Within r2SCAN, orthorhombic ordered BaHf0.5Zr0.5N2 (0 0 1) [Pmma] is found to have an adsorption energy of whole CH4 in r2SCAN of -0.13 eV.